## Sr₂MgAu, (110) film, about 8 Å thick, orientation given in the ordered crystal's axes, with copper in place of the outermost gold
r2SCAN results
remark: doubtful
mean density of states in a window of roughly ±0.2 eV centred on E_F: 0.895 states/eV per atom